[HSE06 ΔSCF on r²SCAN+rVV10 geometries] H-covered Si(100)-p(2×1) with all dimers doubly occupied (one H per dimer Si), surface Si atom (bonded to H and 2 Si, and to O of the adsorbate; 0.1 Å above the adsorbate-free surface's top heavy atom) beside reacted CO2 (inserted into a surface Si-Si bond), θ = 0.85 nm⁻² (remark: other products may be lower): Si 2p3/2 binding energy (referenced to the vacuum level of the adsorbate-free surface, calibrated to one measured line) = 105.18 eV, ΔBE(Si 2p3/2) vs. the substrate peak = 1.26 eV
[RPBE + Boltzmann transport with electron-phonon scattering] potassium metal (K) in Cmcm, No. 63, cell setting with a < b < c (remark: the same calculation in r2SCAN missed its lab check on Hall coefficients for a constant mean free path; in the main functional it relaxed into a higher symmetry): ordinary R_H at 295 K (H ∥ a, low-field limit, negative if electron-like) = -5.05 ×10⁻¹⁰ m³/C, ordinary Hall coefficient R_0 at 295 K in a weak field parallel to b (negative for electron-like carriers) = -5.05 ×10⁻¹⁰ m³/C, R_H (ordinary, B → 0, B ∥ c, T = 295 K, negative if electron-like) = -5.04 ×10⁻¹⁰ m³/C, orientationally averaged weak-field ordinary Hall coefficient at 295 K = -5.05 ×10⁻¹⁰ m³/C, 295 K Hall mobility calculated from directional means (phonon scattering only) = 74 cm² V⁻¹ s⁻¹
[HSE06] near-interfacial V_O in an amorphous Al2O3/InGaZn4O7 bilayer, both layers amorphous, layer: amorphous Al2O3, distance from interface 1: 0.1 Å, bonded atoms: 2 Al + 2 Zn, Fermi level: VBM of a-InGaZn4O7, reference: O2 molecules (remark: one site in one model; not converged with the cell's size; not checked against measurements): defect formation energy in charge state 0 = 4.99 eV
[r²SCAN with HSE06 band edges] tetragonal barium titanium oxide, copper interstitial (remark: the perfect host is probably unstable at 0 K; a lower state may be missing; such peaks were too low in GaN): PL peak position for radiative electron capture by the +3 charge state = 1.08 eV
[HSE06 on r²SCAN geometries] a-InGaZnO4 (low density, 5.53 g/cc), Ga atom (bonded to 4 O; 3.55 Å from the defect) at interstitial H (charge -1; as H on metal; nearest metals In at 1.8 Å, In at 2.1 Å, Zn at 2.9 Å, In at 3.4 Å and In at 3.5 Å) (remark: such values missed their lab check; a learned potential made the glass; usually not the lowest form at this charge): quadrupole interaction constant C_Q of the ⁷¹Ga nucleus = -9.4 MHz
[RPBE//r²SCAN+rVV10] clean Si(001)-2×1 at an in-plane strain of +3.0%, reaction Te (adatom) + Si (top layer) → Te (top layer) + Si (adatom) (an adatom's exchange into the top layer), slab model with a 2.51 nm² lateral cell (remark: not checked against measurements; a bare dimer is flat rather than buckled in some state; its electronic state is in doubt; on this stretched face a flat dimer may be lower): barrier height with respect to the start of the path = 1.41 eV, reverse barrier height E_b,rev = 1.41 eV, ΔE‡_overall, largest rise from any state to a subsequent one = 2.08 eV
[transition-state theory on optB88-vdW//r²SCAN+rVV10] amorphous Al2O3 with 7.2 OH per nm², reaction O-H* + Mo(MeCp)(CO)2(NO) → O-Mo(CO)2(NO)* + MeCpH (Mo(MeCp)(CO)2(NO) = dicarbonyl(methylcyclopentadienyl)(nitrosyl)molybdenum) at a full inhibitor layer of acetylacetone (enol) (bound by Hacac + OH* → C5H7O2* + H2O; 3.6 per nm²), 1.11 nm² cell, gas at 10 Pa (remark: not checked against measurements; a surface atom is drawn up, over an unknown barrier; an unconfirmed saddle; one patch of a glass that a learned potential made; the slab has a lower form; with estimated vibrations): log10 of the rate constant from the adsorbed state in s⁻¹ at 250 °C = -12.4
[r²SCAN (VASP)] silicon carbide (SiC) in P63mc, No. 186, arsenic substituting for silicon at a (0001) quadruple Shockley-type stacking fault, (4,4) in Zhdanov notation,, 4H polytype, Zhdanov notation read towards the Si face, charge state +1: QTAIM charge of As in the site adjacent to the fault plane = 1.3 e, closest arsenic–carbon contact at the position nearest the plane of the fault = 1.928 Å, As off-site displacement (site nearest the fault plane) = 0.00 Å, net atomic charge of As from Bader analysis, far from the fault = 1.3 e, distance from As to its nearest C neighbor in the bulk-like region far from the fault = 1.923 Å, off-center displacement of As far from the fault = 0.01 Å
[CCSD(T)//ωB97X-D3(BJ)] gaseous Nb(NMe2), name: (dimethylamido)niobium (remark: not checked against measurements): vertical ionization energy = 6.29 eV, ionization energy (adiabatic) = 6.01 eV, vertical electron affinity = 0.66 eV, AEA = 0.70 eV, anion vertical electron detachment energy (VEDE) = 0.71 eV
[optB88-vdW//rev-vdW-DF2] the reaction Al(N(CH3)3)* → Al* + N(CH3)3* on Rh(111) precovered with 9.9 AlCl per nm², 1.01 nm² cell (remark: the same calculation in rev-vdW-DF2 missed its lab check on clean surfaces' barriers; the saddle has no imaginary mode on a rigid slab; the surface itself rearranges; the layer rearranges into a higher form than its reference, and a lower one may exist; it binds differently on the clean surface): ΔE_TS relative to the clean surface (gas-phase reference for both) = 1.58 eV
[LDA] HfO2:Gd,Ge (antipolar Pbca, Gd = 12.5% of cations, Ge = 6.25% of cations, compensating V_O = 3.12% of O sites), stress-free, Hf26Gd4Ge2O62 SQS supercell, one configuration (remark: not checked against measurements; a more distorted form of the stress-free antipolar phase is lower): pseudocubic short-axis length = 4.995 Å, length of the middle pseudocubic axis = 5.047 Å, long-axis lattice parameter of the pseudocubic cell = 5.187 Å
[r²SCAN + Boltzmann transport with a constant mean free path] D019 SnMg3, r2SCAN-relaxed structure (remark: not checked against measurements): relative resistivity change in a transverse magnetic field (orbital effect, averaged over three axes, B times mean free path of 100 T nm) = 2.8 %, relative resistivity change in a transverse magnetic field (orbital effect, averaged over three axes, B times mean free path of 1000 T nm) = 77 %, orbital Δρ/ρ (B ∥ I, three-axis average, Bℓ = 100 T nm) = 1.4 %, orbital Δρ/ρ (B ∥ I, three-axis average, Bℓ = 1000 T nm) = 24 %
[r²SCAN+rVV10] one Y atom on a substrate-free 1T-SnS2 single layer with an isolated S vacancy in the upper atomic plane of S, adsorption geometry, approach from the underside (remark: this method missed its lab check): z (mid-plane of the sheet = 0) = -1.89 Å
[PBE0-D3(BJ)//ωB97X-D3(BJ)] gas-phase ion-pair formation e⁻ + RuCp(dmpd) → Ru(dmpd)⁺ + Cp⁻ + e⁻, dmpd: 2,4-dimethylpentadienyl (remark: not checked against measurements): 0 K thermochemical limit for the reaction = 9.07 eV
[r²SCAN+rVV10//rev-vdW-DF2] the reaction Mo(N(CH3)2)* + H* → Mo* + HN(CH3)2* on Mo(321) (remark: the same calculation in rev-vdW-DF2 missed its lab check; the saddle is only one stage's, and another may be higher; the barrier may be too low, as DFT didn't follow the whole path; DFT didn't follow the whole path): activation barrier with respect to the separately adsorbed reactants = 1.65 eV
[HISS] Ga DB backed by three N atoms near the Al0.25Ga0.75N(0001)/Al2O3 interface, 0.9 Å into the Al0.25Ga0.75N from interface 1, the Ga face, (0001), of Al0.25Ga0.75N against Al2O3, total charge 0, reaction: Ga• + H2O → Ga-OH + H (remark: one path at one site in one model; the released atom ends up bonded, not free; not checked against measurements): E_TS relative to neutral DB + H2O(g) = 1.59 eV, ΔE_FS vs. DB⁰ + H2O(g) = 1.08 eV
[r²SCAN+rVV10] wz-GaN:Be,Sn with 16.7% Be and 16.7% Sn as percentages of all cation sites, stress-free, Ga32Be8Sn8N48 SQS supercell, one configuration (remark: not checked against measurements): thickness-mode electromechanical coupling coefficient kt² = 2.0 %
[detailed balance with unit sticking on rev-vdW-DF2] Al(CH3CH(CH2)CH3)2(EtCp) adsorbed on Al/Ir-terminated IrAl(110) (remark: this method missed its lab check on binding energies): log10 of the desorption rate constant in s⁻¹ at 200 °C = -14.2, log10 of the desorption rate constant in s⁻¹ at 300 °C = -7.9, log10 of the desorption rate constant in s⁻¹ at 400 °C = -3.5
[r²SCAN+rVV10 on rescaled rev-vdW-DF2 geometries] Ti in place of one Si atom in the top plane of the Si/Ti-terminated C54-TiSi2(131) surface, indexed with a < b < c (remark: the same calculation in rev-vdW-DF2 missed its lab check on pure metals): Ti_Si defect formation energy with chemical potentials from solid Ti and solid Si = 0.97 eV, energy of segregation from the corresponding site 4.6 Å deep to this site (negative if favorable) = 0.14 eV
[transition-state theory on PBEsol with r²SCAN+rVV10's prefactor] Al_1 on Ir(111) (remark: the same calculation in r2SCAN+rVV10 missed its lab check on barriers): single-path hopping rate in the most favourable direction at 25 °C = 3.3e+08 s⁻¹, single-path hopping rate in the most favourable direction at 100 °C = 2.2e+09 s⁻¹, single-path hopping rate in the most favourable direction at 250 °C = 2e+10 s⁻¹, single-path hopping rate in the most favourable direction at 400 °C = 6.8e+10 s⁻¹
[PBE0-D3(BJ)/SMD//B3LYP-D4] aqueous reaction Si(NH2)3-NHSiF3 + HF + H3O⁺ (Si–N cleavage, silicon nitride cluster model), 3 additional explicit water molecules, 1 M preassociated etchant, associative pathway (remark: this method missed its lab check): Gibbs free energy of TS4 (Si–F bond formation) relative to the separated reactants at 25 °C = -53.6 kJ mol⁻¹, free energy of the adduct INT4 relative to the isolated reactants at 25 °C = -156.9 kJ mol⁻¹, Gibbs free energy change from the isolated reactants to the fifth transition state, which involves 2 hydrogen transfers, at 25 °C = -77.3 kJ mol⁻¹, free-energy difference at 25 °C (fifth intermediate, an adduct, minus separated reactants) = -87.9 kJ mol⁻¹, Gibbs energy of the sixth activated complex (Si-N cleavage) minus the summed Gibbs energies of the isolated reactants at 25 °C = -81.9 kJ mol⁻¹, relative Gibbs energy of the post-reaction complex (25 °C, separated reactants as zero) = -174.3 kJ mol⁻¹
[optB86b-vdW on r²SCAN geometries] molybdenum disilicide (MoSi2) in I4/mmm, No. 139, gold diffusing by the vacancy mechanism, occupying the Mo lattice site, associated with a missing Mo atom (remark: the same calculation in r2SCAN missed its lab check; may not be converged with the cell's size; an upper bound): diffusion activation energy at constant vacancy concentration = 5.49 eV
[a collision-limit estimate on ωB97M(2)//PBE0-D3(BJ)] the gas-phase reaction GaHMe2 → GaHMe + Me (remark: not checked against measurements): upper-limit estimate of log10(k_∞ / s⁻¹) at T = 200 °C = -17.3, upper-limit estimate of log10(k_∞ / s⁻¹) at T = 300 °C = -11.1, upper-limit estimate of log10(k_∞ / s⁻¹) at T = 400 °C = -6.7
[HSE06 on r²SCAN geometries] amorphous InGaZnO_x (In/Ga/Zn molar ratio 1/1/2), Zn atom (bonded to 4 O; 2.48 Å from the defect) at interstitial H (charge -1; as a hydroxyl; nearest metals Zn at 2.4 Å, Zn at 2.4 Å, Zn at 2.5 Å, Ga at 2.8 Å and In at 3.0 Å) (remark: such values missed their lab check; a learned potential made the glass; it may ionize in a larger cell; metals trap two of the electrons, and in HSE06 such forms are almost never as stable as charge +1): ⁶⁷Zn C_Q = 9.2 MHz